Computed values

When FeScO3 (P63/mmc, No. 194) is calculated with r²SCAN+U, the valence-band separation E_v1 − E_v2 within the VBM spin channel is 0.00 eV.
We ran r²SCAN on GdPdCd (P-62m) and found that its absorption cross section per particle volume (C_abs/V) for a small sphere immersed in water, 400 to 700 nm is 22 μm²/μm³ and its absorption cross section per particle volume (C_abs/V) for a small sphere immersed in water, 700 to 1350 nm is 6.4 μm²/μm³.
We ran r²SCAN+U on Ti3O(PO4)3 (P21/m, No. 11) and found that its electron effective mass along b is 3.0 m0.
When Zn3Mn2Ta4O16 (P1) is calculated with r²SCAN+U, the occupation n_3d per Zn atom is 9.9, the DOS-weighted average of E − E_VBM over occupied Zn 3d states is -4.68 eV, the occupation n_3d per Mn atom is 4.9, the DOS-weighted average of E − E_VBM over occupied Mn 3d states is -3.41 eV, the occupation n_5d per Ta atom is 2.3 and the DOS-weighted average of E − E_VBM over occupied Ta 5d states is -4.18 eV.
We ran r²SCAN on YTi5 (P-62m, No. 189) and found that its heat of formation is 0.15 eV per atom.
We ran r²SCAN on Y4Ni2Ag5 (P2/m) and found that its width of the photon-energy range with hyperbolic dispersion is 0.00 eV and its avg. Im ε_inter for λ from 800 to 2500 nm is 35.
When Na2NpO2Br4 (C2/m, No. 12) is calculated with r²SCAN+rVV10, the theoretical minimum direct band gap is 1.25 eV and the theoretical band gap with SOC is 0.87 eV.
We ran r²SCAN on FeB2 (Pnma) and found that its VB1–VB2 splitting is 0.00 eV.